tetragonal N1 Zr2 in P42/mnm, element: Zr | r2SCAN, initial state alone | site-averaged Zr 3d5/2 BE (initial-state approximation): 178.65 eV | maximum Zr 3d5/2 BE difference between sites (initial-state estimate): 0.00 eV